DFT results

HSE06 on r²SCAN+rVV10 geometries run on Zn-substituted Pbca ZrO2 (antipolar orthorhombic), Zn/(all cations) = 9.38%, compensating O vacancy site fraction = 4.69%, no applied stress, one SQS realization with cell contents Zr29Zn3O61 (remark: not checked against measurements) finished: energy relative to the polar o-phase (Pca2_1) = -12.4 meV per formula unit
r²SCAN+rVV10 run on antipolar orthorhombic (Pbca) ZrO2 with Sc on 6.25% of the cation sites and compensating vacancies on 1.56% of the O sites, stress-free, one quasi-random Zr30Sc2O63 cell (remark: not checked against measurements) finished: energy relative to the polar o-phase (Pca2_1) = -10.1 meV per formula unit